Task: estimate the r2SCAN on r2SCAN+rVV10 geometries result for a surface Hf atom (bonded to 5 O, and to O of the adsorbate; 1.7 Å below the adsorbate-free surface's top heavy atom) beside reacted acetic acid (split into C2H3O2 (on Hf) and H (on O)) on bare a-HfO2 (coverage 0.84 per nm²) (remark: one small patch, and a learned potential made the glass; other products may be lower).
Answer: Bader charge on Hf in the ground state 2.66 e and net Bader charge of the core-ionized hafnium atom, core-hole charge included 2.79 e